Mn₂P₂As₃Cl₃ [P31m, No. 157] by GGA-PBE (remark: doubtful: it includes the strain energy of another functional's geometry) -> energy of formation -0.29 eV/atom
MgZnO2 [R3m], (11-20) surface, 4.9 Å film by GGA-PBE -> ionization energy 5.47 eV
LaIn₃ [Pm3̄m, No. 221] by vdW-DF-C09 (remark: doubtful) -> mean Fermi velocity 4.922 10⁵ m/s
Si₂CGe [Cm, No. 8], arsenic-for-germanium substitution (As_Ge) (site 3 of 4), on 1 of 8 sublattice sites by GGA-PBE -> substitution energy 0.34 eV
RhCu [P-6m2], (11-20) surface, 8.0 Å film by DFT-LDA (remark: doubtful) -> net moment 0.00 μB/atom
TaAsO (010) [P2₁/c, No. 14], t_film = 8.4 Å by GGA-PBEsol -> work function 4.39 eV
Sb₂S₃ [R3̄m, No. 166], freestanding sheet, 2 monolayers by HSEsol -> electron affinity 5.11 eV
MoWS₃Se [P3m1, No. 156], neutral missing selenium atom (V_Se) (next to 3 W), 36-atom host supercell, chemical potentials taken from the elemental phases by PBE+D3(BJ) -> defect formation energy 2.69 eV
GaAl₄P₃As₂ [Cm, No. 8], neutral missing aluminum atom (V_Al) (next to 2 As and 2 P), supercell of 30 atoms by PBEsol+D3(BJ) (remark: doubtful: the moment doesn't fit the electron count, so bands are partly filled on this k-mesh) -> calculated widest gap near the Fermi level 0.979 eV, calculated gap between filled and empty levels 0.000 eV
BeZnO₂ [I4̄2d, No. 122] by PET-OMAD-S (machine-learned potential) -> volume 9.0 Å³/atom
GeBiSbSe₄ [R3m, No. 160] by r²SCAN+rVV10 -> volume 26.6 Å³/atom
CdSb₄ (001) [P2₁/c, No. 14], t_film = 18.1 Å by GGA-PBE -> mean distance to the nearest neighbour 2.855 Å, distance between the film's outermost nuclei 15.99 Å, shortest distance between two atoms 2.809 Å
CdZnW₂O₈ [P2, No. 3], neutral lithium interstitial defect (Liᵢ), supercell of 24 atoms by GGA-PBE (remark: doubtful) -> net spin moment of the cell 0.479 μB, largest spin moment on one atom 0.129 μB
fcc Ag, neutral nitrogen interstitial defect (Nᵢ), supercell of 27 atoms by r²SCAN+D4 (remark: doubtful: the k-mesh, or the interpolation on it, may be too coarse) -> density of states within about 0.4 eV of the Fermi level 0.313 states/eV per atom
ZrTiSi₄ [F222, No. 22], neutral missing silicon atom (V_Si) (next to 9 Si, 3 Ti and 2 Zr), 36-atom host supercell, chemical potentials taken from the elemental phases by r²SCAN (remark: doubtful: it includes the strain energy of another functional's geometry) -> defect formation energy 1.99 eV
ZrTiSe₄ [P2/m, No. 10] by PBE+D3(BJ) -> mean spacing of the layers 5.924 Å